Q: What does PBEsol ΔSCF on HSE06 geometries give for a Ga atom (bonded to 1 H at 1.82 Å and 4 N at 1.97 to 2.03 Å; bonded to the added H; 1.6 Å into the GaN from the interface at the N face (000-1) of GaN) at interstitial H (charge -1; 2.3 Å into the GaN from the interface at the N face (000-1) of GaN) in a stack of Al0.25Ga0.75N grown pseudomorphically on GaN(0001) (remark: atoms' shifts narrowly missed their lab check; one small model of the interface; the alloy is an ordered stand-in)?
A: The change in the same atom's Ga 2p binding energy on introducing the defect is -0.68 eV, the Ga 2p ΔBE, initial-state part (with defect minus without, same atom) is -0.66 eV and the final-state relaxation contribution to the Ga 2p BE shift vs. the same atom with no defect is -0.02 eV.

Task: estimate the LAK ΔSCF on r2SCAN geometries result for a Ga atom (with a share of the trapped electrons; neighbours O at 1.94, 1.95, 2.03 and 2.05 Å; nearest metal Ga at 2.47 Å; 2.64 Å from the defect) at interstitial H (charge -1; as a hydroxyl; nearest metals Zn at 2.4 Å, Zn at 2.5 Å, Ga at 2.6 Å, Zn at 2.7 Å and Ga at 2.9 Å) in amorphous Ga-Zn oxide (Ga:Zn = 1:1) (remark: not checked against measurements; a learned potential made the glass; metals trap two of the electrons; without the cell's charged background, about 0.2 eV higher per unit of positive charge).
Answer: Ga 2p BE shift vs. mean Ga BE of the defect-free film -0.41 eV

Q: What does HSE06 ΔSCF give for a Ga atom (bonded to 3 O at 1.87 to 1.96 Å and 1 Zn at 2.45 Å; 1.5 Å from the defect's centre; 0.5 Å into the amorphous InGaZnO4 from the interface) at an O vacancy (charge 0; 0.2 Å into the amorphous InGaZnO4 from the interface) in a stack of amorphous Al2O3 on amorphous InGaZnO4 (remark: atoms' shifts narrowly missed their lab check; one small model of the interface)?
A: The change in the same atom's Ga 2p binding energy on introducing the defect is -0.75 eV.

Q: What does HSE06 ΔSCF on r2SCAN geometries give for a Ga atom (with a share of the trapped electrons; neighbours O at 1.86, 1.87 and 1.89 Å; nearest metal In at 2.53 Å; 1.68 Å from the defect) at an O vacancy holding one H (charge -1; as H on metal; the missing O was bonded to 2 In and 1 Ga; nearest metals Ga at 1.7 Å, In at 1.8 Å, In at 2.2 Å, Ga at 3.1 Å and Ga at 3.4 Å) in amorphous indium gallium zinc oxide with an atomic ratio of In:Ga:Zn = 3:2:1 (remark: not checked against measurements; a learned potential made the glass; it may ionize in a larger cell; metals trap two of the electrons, and in HSE06 such forms are almost never as stable as charge +1; without the cell's charged background, about 0.2 eV higher per unit of positive charge)?
A: The Ga 2p BE shift vs. mean Ga BE of the defect-free film is -0.76 eV.

Q: What does r2SCAN ΔSCF give for a Ga atom (neighbours O at 1.88, 1.95, 1.97 and 2.03 Å; H at 1.58 Å; nearest metal Ga at 2.99 Å; 1.58 Å from the defect) at an O vacancy holding two H (charge 0; as two H on metals; the missing O was bonded to 1 In, 2 Ga and 1 Zn; nearest metals Ga at 2.0 Å, Ga at 2.2 Å, In at 2.3 Å, Zn at 2.8 Å and Ga at 3.4 Å) in amorphous indium gallium zinc oxide with an atomic ratio of In:Ga:Zn = 2:3:1 (remark: not checked against measurements; a learned potential made the glass)?
A: The Ga 2p BE shift vs. mean Ga BE of the defect-free film is -0.31 eV.

Task: estimate the HSE06 ΔSCF result for a Ga atom (bonded to 1 O at 1.81 Å and 3 N at 1.85 to 2.00 Å; 1.8 Å from the defect's centre; 0.8 Å into the GaN from the interface) at an N dangling bond (backed by three Ga) (charge -1; 0.8 Å into the GaN from the interface) in a stack of GaN(1-100)–SiO2 interface structure (remark: atoms' shifts narrowly missed their lab check; one small model of the interface).
Answer: change in the same atom's Ga 2p binding energy on introducing the defect -1.16 eV

Q: What does r2SCAN ΔSCF give for a Ga atom (neighbours O at 1.87, 1.89, 1.95 and 1.98 Å; H at 1.93 Å; nearest metal In at 3.03 Å; 1.93 Å from the defect) at an O vacancy with one H 2.6 Å away (charge -1; as H on metal; the missing O was bonded to 3 In and 1 Ga; the metals nearest to the vacant site are In at 1.7 Å, Ga at 2.2 Å, In at 2.2 Å, Ga at 2.5 Å and Ga at 3.5 Å) in non-crystalline In-Ga oxide of metal composition In:Ga = 2:1 (remark: not checked against measurements; a learned potential made the glass; metals trap two of the electrons, and in HSE06 such forms are almost never as stable as charge +1; without the cell's charged background, about 0.2 eV higher per unit of positive charge)?
A: The Ga 2p BE shift vs. mean Ga BE of the defect-free film is 0.17 eV.

Task: estimate the LAK ΔSCF on r2SCAN geometries result for a Ga atom (neighbours O at 1.84, 1.85 and 1.85 Å; H at 1.54 Å; nearest metal Zn at 2.90 Å; 1.54 Å from the defect) at an O vacancy with one H 2.0 Å away (charge -1; as H on metal; the missing O was bonded to 1 In and 2 Ga; the metals nearest to the vacant site are Ga at 1.5 Å, In at 1.6 Å, Ga at 2.3 Å, Ga at 3.3 Å and Zn at 3.6 Å) in amorphous indium gallium zinc oxide with an atomic ratio of In:Ga:Zn = 1:4:1 (remark: not checked against measurements; a learned potential made the glass; metals trap two of the electrons, and in HSE06 such forms are almost never as stable as charge +1; without the cell's charged background, about 0.2 eV higher per unit of positive charge).
Answer: Ga 2p BE shift vs. mean Ga BE of the defect-free film -0.38 eV

Q: What does HSE06 ΔSCF on r2SCAN geometries give for a Ga atom (neighbours O at 1.84, 1.86, 1.87 and 1.94 Å; nearest metal Ga at 2.97 Å; 2.35 Å from the defect) at interstitial H (charge +1; as a hydroxyl; nearest metals Ga at 2.3 Å, Ga at 2.8 Å, Ga at 2.9 Å, Zn at 2.9 Å and Ga at 3.1 Å) in non-crystalline Ga-Zn oxide of metal composition Ga:Zn = 5:1 (remark: not checked against measurements; a learned potential made the glass; without the cell's charged background, about 0.2 eV higher per unit of positive charge)?
A: The Ga 2p BE shift vs. mean Ga BE of the defect-free film is 0.46 eV.

Q: What does r2SCAN ΔSCF give for the metal atom (of those within 4 Å) whose 1s level changes most at interstitial H (charge +1) in a-InGaZnO4 (low density, 5.24 g/cc) (remark: not checked against measurements; a learned potential made the glass; without the cell's charged background, about 0.2 eV higher per unit of positive charge; some sites aren't minima in HSE06; some sites include a lasting rearrangement of the glass)?
A: The Ga 2p ⟨ΔEb⟩ over 13 Ga sites (zero at the mean Ga binding energy of the film without defects) is 0.27 eV, the lowest Ga 2p chemical shift from the mean gallium binding energy in the defect-free film (13 sites where the atom is gallium) is -0.03 eV and the Ga 2p chemical shift with respect to the average Ga 2p binding energy in the defect-free film, highest of 13 sites where that atom is gallium is 0.63 eV.

Q: What does LAK ΔSCF on r2SCAN geometries give for a Ga atom (with a share of the trapped electrons; neighbours O at 1.84, 1.91 and 1.97 Å; nearest metal Ga at 2.43 Å; 1.39 Å from the defect) at an O vacancy with one H 2.9 Å away (charge -1; as H on metal; the missing O was bonded to 4 Ga; the metals nearest to the vacant site are Ga at 1.4 Å, Ga at 1.5 Å, Ga at 2.4 Å, Ga at 3.5 Å and Ga at 3.8 Å) in non-crystalline In-Ga oxide of metal composition In:Ga = 1:5 (remark: not checked against measurements; a learned potential made the glass; metals trap two of the electrons, and in HSE06 such forms are almost never as stable as charge +1; without the cell's charged background, about 0.2 eV higher per unit of positive charge)?
A: The Ga 2p BE shift vs. mean Ga BE of the defect-free film is -0.70 eV.

Q: What does r2SCAN ΔSCF on HSE06 geometries give for a Ga atom (bonded to 1 F at 1.92 Å and 3 As at 2.43 to 2.57 Å; bonded to the added F; 1.4 Å into the In0.5Ga0.5As from the interface) at an As dangling bond (backed by two Ga and one In) with added F (charge -2; 1.7 Å into the In0.5Ga0.5As from the interface) in a stack of In0.5Ga0.5As(110)–Al2O3 interface structure (remark: atoms' shifts narrowly missed their lab check; one small model of the interface; the alloy is an ordered stand-in; the passivant doesn't stay bonded at the defect; the defect has rebonded away from its first site)?
A: The change in the same atom's Ga 2p binding energy on introducing the defect is -1.08 eV.

Q: What does r2SCAN ΔSCF give for a Ga atom (with a share of the trapped electrons; neighbours O at 1.85, 1.86 and 1.95 Å; nearest metal Zn at 2.45 Å; 1.65 Å from the defect) at an O vacancy (charge 0; the missing O was bonded to 1 Ga and 2 Zn; nearest metals Zn at 1.6 Å, Zn at 1.6 Å, Ga at 1.6 Å, Zn at 3.2 Å and Zn at 3.4 Å) in non-crystalline Ga-Zn oxide of metal composition Ga:Zn = 1:5 (remark: not checked against measurements; a learned potential made the glass)?
A: The Ga 2p BE shift vs. mean Ga BE of the defect-free film is -0.13 eV.

Task: estimate the HSE06 ΔSCF on r2SCAN geometries result for a Ga-on-Sb antisite defect in GaSb (charge -2, atom: Ga with 4 Ga at 2.42 to 2.43 Å, part of the defect) (remark: such values missed their lab check, which had only other elements; one k-point can split like atoms by about 0.3 eV).
Answer: EB(Ga 2p) − EB(Ga 2p, perfect crystal) -1.74 eV

Q: What does r2SCAN ΔSCF give for a Ti-for-Hf substitution adjacent to a Ga-for-Hf substitution in ordered Hf0.5Zr0.5O2 [Pc] (polar orthorhombic phase, Hf and Zr in alternate (001) planes, charge -1, atom: Ga with 6 O at 1.91 to 2.35 Å, part of the defect) (remark: such values missed their lab check, which had only other elements)?
A: The Ga 2p core-level shift with respect to Ga_Hf in the -1 charge state is 0.11 eV, the Ga 2p initial-state CLS vs. Ga_Hf (q = -1) is 0.12 eV and the final-state screening term in ΔEB(Ga 2p) relative to Ga_Hf(q = -1) is -0.01 eV.

Q: What does LAK ΔSCF on r2SCAN geometries give for a metal with a share of the trapped electrons at interstitial H (charge -1; with two electrons trapped on metals) in amorphous indium gallium zinc oxide with an atomic ratio of In:Ga:Zn = 3:1:1 (remark: not checked against measurements; a learned potential made the glass; without the cell's charged background, about 0.2 eV higher per unit of positive charge; most sites may ionize in a larger cell; most sites include a lasting rearrangement of the glass; most sites are probably less stable than at charge +1)?
A: The Ga 2p ⟨ΔEb⟩ over 9 Ga sites (zero at the mean Ga binding energy of the film without defects) is -0.67 eV, the lowest Ga 2p chemical shift from the mean gallium binding energy in the defect-free film (9 sites where the atom is gallium) is -0.94 eV and the Ga 2p chemical shift with respect to the average Ga 2p binding energy in the defect-free film, highest of 9 sites where that atom is gallium is -0.28 eV.